MoMnCo$_{6}$ [No. 38]
functional: GGA-PBEsol
remark: doubtful
spin polarization near the Fermi level: -25.04 %
largest local magnetic moment (spin contribution): 2.100 μB

VMoSn$_{3}$Te$_{10}$ [No. 8]
functional: DFT-LDA
remark: doubtful: the smearing may have much effect on the result
spin polarization near the Fermi level: 5.92 %
largest local magnetic moment (spin contribution): 0.551 μB

SrLaZn$_{2}$Si$_{2}$, (11$\bar{2}$0) thin film, ca. 8 Å thick, in the ordered crystal's own setting, outermost La sites occupied by Ce
functional: r²SCAN
spin polarization near the Fermi level: 29.75 %
largest local magnetic moment (spin contribution): 1.127 μB

VMoO5 [P4/n], Gd substituting for Mo, 1 in 4
functional: HSE
spin polarization near the Fermi level: 86.08 %
M$_{tot}$ per cell: 8 μB
largest local magnetic moment (spin contribution): 6.905 μB